compound	system	functional	result
H in a subsurface interstitial site of stepped Ru(10-15)	the most weakly bound atom of an adsorbed layer of 9.9 H atoms/nm² (10 per cell), with the others left on the surface, most stable site up to 2.15 Å deep	rev-vdW-DF2	height of H relative to the top atomic plane of the clean surface -2.66 angstrom; shortest d(H–Ru) 1.89 angstrom; minimum separation between this H and the remaining H adatoms 3.36 angstrom; H Bader charge -0.16 e
interstitial H atom beneath the Pd(111) surface	the most weakly bound atom of an adsorbed layer of 15.1 H atoms/nm² (9 per cell), with the others left on the surface, most stable site up to 2.15 Å deep	rev-vdW-DF2	height of H relative to the top atomic plane of the clean surface -1.22 angstrom; shortest d(H–Pd) 1.91 angstrom; minimum separation between this H and the remaining H adatoms 3.50 angstrom; H Bader charge -0.02 e
interstitial H atom beneath the Pt(111) surface	the most weakly bound atom of an adsorbed layer of 10.6 H atoms/nm² (5 per cell), with the others left on the surface, most stable site up to 2.15 Å deep	rev-vdW-DF2	height of H relative to the top atomic plane of the clean surface -1.34 angstrom; shortest d(H–Pt) 1.76 angstrom; minimum separation between this H and the remaining H adatoms 2.94 angstrom; H Bader charge 0.03 e